Within HISS, an O vacancy near the interface of SiO2 on the polar faces of 4H-SiC (3.1 Å into the amorphous SiO2 from interface 1, the Si face, (0001), of 4H-SiC against SiO2, total charge 0, reaction: Si-Si + NH3 → Si-NH2 + H-Si) (remark: one path at one site in one model; the bonds that change differ from those named; an end point may not be fully relaxed; the products have a lower arrangement; not checked against measurements) is found to have a relative energy of the final state (zero: separated neutral site and NH₃ gas molecule) of -0.07 eV.